According to r2SCANh, ordered Sc0.75Al0.25N (C2/m, No. 12) ([100]–[010] shear strain: +4.5%) has a calculated energy gap of 1.32 eV.
According to PET-OMAD-S (machine-learned potential), a two-dimensional structure of ordered Hf0.5Ti0.5SSe (uniaxial strain of +1.5% parallel to the shortest primitive vector) has a strain-induced change in total energy of 1.643 meV atom⁻¹ and a uniaxial stress (tension positive) of 0.961 N/m.
At the PBE+D3(BJ) level, AlBNP (P-6m2, No. 187) ((0001)-plane biaxial strain: +2%) shows a length of lattice vector a of 3.220 Å, a c-axis lattice parameter of 6.501 Å, a calculated density of 2.354 g cm⁻³, an average nearest-neighbor distance of 1.859 Å, a shortest center-to-vertex distance in the N coordination polyhedron of 1.859 Å and a distance from N to its farthest first-shell neighbor of 1.859 Å.
At the PBE+D3 level, HgBiO2 (R-3m, No. 166) (remark: doubtful: it includes the strain energy of another functional's geometry) shows a ΔHf of -0.68 eV per atom.